1. Zr4SiC2 (space group Cmcm): DFT-r2SCAN partial DOS of Zr 4d states at E_F per eV and Zr atom 0.60, partial DOS of Si 3p states at E_F per eV and Si atom 0.21, partial DOS of C 2p states at E_F per eV and C atom 0.12
2. Ge5Te6 (space group C2/m): r2SCAN+rVV10 partial DOS of Ge 4s states at E_F per eV and Ge atom 0.24, partial DOS of Ge 4p states at E_F per eV and Ge atom 0.13, partial DOS of Te 5s states at E_F per eV and Te atom 0.013, partial DOS of Te 5p states at E_F per eV and Te atom 0.64
3. Al7Cu16Yb6 (space group Fm-3m): DFT-r2SCAN partial DOS of Yb 5d states at E_F per eV and Yb atom 0.65, partial DOS of Yb 4f states at E_F per eV and Yb atom 2.96, partial DOS of Cu 3d states at E_F per eV and Cu atom 0.10, partial DOS of Al 3p states at E_F per eV and Al atom 0.48
4. Ca2Ni4GeSi (space group P-3m1): DFT-r2SCAN partial DOS of Ca 3d states at E_F per eV and Ca atom 0.26, partial DOS of Ni 3d states at E_F per eV and Ni atom 0.54, partial DOS of Ge 4s states at E_F per eV and Ge atom 0.024, partial DOS of Ge 4p states at E_F per eV and Ge atom 0.40, partial DOS of Si 3p states at E_F per eV and Si atom 0.40
5. CoNi6Pd (space group P4/mmm): DFT-r2SCAN partial DOS of Co 3d states at E_F per eV and Co atom 0.75, partial DOS of Ni 3d states at E_F per eV and Ni atom 0.93, partial DOS of Pd 4d states at E_F per eV and Pd atom 0.46
6. Zn2Ca3Sb4 (space group C2/m): r2SCAN+rVV10 partial DOS of Ca 3d states at E_F per eV and Ca atom 0.093, partial DOS of Zn 3d states at E_F per eV and Zn atom 0.007, partial DOS of Sb 5s states at E_F per eV and Sb atom 0.012, partial DOS of Sb 5p states at E_F per eV and Sb atom 0.24
7. Fe9Mo2Zr (space group R-3m): DFT-r2SCAN partial DOS of Zr 4d states at E_F per eV and Zr atom 0.32, partial DOS of Mo 4d states at E_F per eV and Mo atom 0.95, partial DOS of Fe 3d states at E_F per eV and Fe atom 0.38
8. Sr2SnGe (space group P21/m): DFT-r2SCAN partial DOS of Sr 4d states at E_F per eV and Sr atom 0.36, partial DOS of Sn 5s states at E_F per eV and Sn atom 0.030, partial DOS of Sn 5p states at E_F per eV and Sn atom 0.20, partial DOS of Ge 4s states at E_F per eV and Ge atom 0.032, partial DOS of Ge 4p states at E_F per eV and Ge atom 0.21
9. TaCo4Al3 (space group I4/mmm): DFT-r2SCAN partial DOS of Ta 5d states at E_F per eV and Ta atom 0.30, partial DOS of Co 3d states at E_F per eV and Co atom 0.27, partial DOS of Al 3p states at E_F per eV and Al atom 0.12
10. Au6Ag2Cu (space group C2/m): DFT-r2SCAN partial DOS of Cu 3d states at E_F per eV and Cu atom 0.10, partial DOS of Ag 4d states at E_F per eV and Ag atom 0.047, partial DOS of Au 5d states at E_F per eV and Au atom 0.074
11. CoHf2Ge (space group Amm2): DFT-r2SCAN partial DOS of Hf 5d states at E_F per eV and Hf atom 0.60, partial DOS of Co 3d states at E_F per eV and Co atom 0.51, partial DOS of Ge 4s states at E_F per eV and Ge atom 0.006, partial DOS of Ge 4p states at E_F per eV and Ge atom 0.13
12. PdTlTeO6 (space group P-31c): DFT-r2SCAN partial DOS of Tl 6s states at E_F per eV and Tl atom 0.83, partial DOS of Tl 6p states at E_F per eV and Tl atom 0.038, partial DOS of Pd 4d states at E_F per eV and Pd atom 0.87, partial DOS of Te 5s states at E_F per eV and Te atom 0.044, partial DOS of Te 5p states at E_F per eV and Te atom 0.080, partial DOS of O 2p states at E_F per eV and O atom 0.22